GdTiO3 (space group P6_3/mmc) by HSE06 → maximum local spin moment 6.834 Bohr magnetons
LiVPO5 (space group Aem2) by HSE03 → maximum local spin moment 1.029 Bohr magnetons
BaAl2V2O8 (space group P-3), on the lattice of BaAl2Zr2O8 by SCAN → maximum local spin moment 0.995 Bohr magnetons
CrPt3Se8 (space group C2/m) by HSE06 → maximum local spin moment 3.073 Bohr magnetons
TiMnTe4 (space group P-3m1), +3% biaxial strain in the (0001) plane by HSE12s → maximum local spin moment 4.150 Bohr magnetons
C6H15Cl3CuN2O (space group Pna2_1) by HSE06+D3(BJ) → maximum local spin moment 0.696 Bohr magnetons
GdVO4 (space group P2/c), on the lattice of GdTaO4 by r2SCAN → maximum local spin moment 6.752 Bohr magnetons
CeVO4 (space group I4_1/a) by SOGGA → maximum local spin moment 0.703 Bohr magnetons